First-principles data

gaseous MnBr(CO)5⁺, doublet, cation of: bromopentacarbonylmanganese by B2GP-PLYP-D3(BJ)//ωB97X-D3(BJ) (remark: a ground state's spin is unsure) → electronic energy of the sextet relative to the doublet 0.21 eV
gaseous FeI2(CO)3⁺, doublet, rearranged, cation of: tricarbonyldiiodoiron by ωB97M-V//ωB97X-D3(BJ) (remark: a ground state's spin is unsure; spin-contaminated; lacks the spin-orbit correction) → electronic energy of the sextet relative to the doublet 0.01 eV
gaseous Mo(C2H4)(CO)⁻, doublet, anion of: carbonyl(ethylene)molybdenum by PBE0-D3(BJ)//ωB97X-D3(BJ) (remark: a ground state's spin is unsure) → electronic energy of the sextet relative to the doublet 0.05 eV, electronic energy of the quartet relative to the doublet -0.03 eV
gaseous MnI(CO)5⁺, doublet, cation of: pentacarbonyliodomanganese by PBE0-D3(BJ)//ωB97X-D3(BJ) → electronic energy of the sextet relative to the doublet 0.77 eV